{"formula": "Ru", "sg": "Fm-3m", "case": "in shear on (001) along [110], other stresses relaxed", "xc": "DFT-r2SCAN", "remark": "past the first instability in r2SCAN", "d(Ru–Ru) (most elongated Ru–Ru bond, shear strain γ = 7%) [Å]": 2.753, "d(Ru–Ru) (most elongated Ru–Ru bond, shear strain γ = 10.5%) [Å]": 2.799, "d(Ru–Ru) (most elongated Ru–Ru bond, shear strain γ = 14%) [Å]": 2.848, "d(Ru–Ru) (most elongated Ru–Ru bond, shear strain γ = 17.5%) [Å]": 2.899, "d(Ru–Ru) (most elongated Ru–Ru bond, shear strain γ = 21%) [Å]": 2.954, "d(Ru–Ru) (most elongated Ru–Ru bond, shear strain γ = 24.5%) [Å]": 3.010}